{"compound": "CdZn3S3Se", "space_group": "P3m1", "system": "neutral O interstitial, 32-atom cell", "method": "PBE0@PBE", "calculated widest DOS gap near the Fermi level EF [eV]": 2.462, "calculated energy gap between occupied and unoccupied states [eV]": 2.462}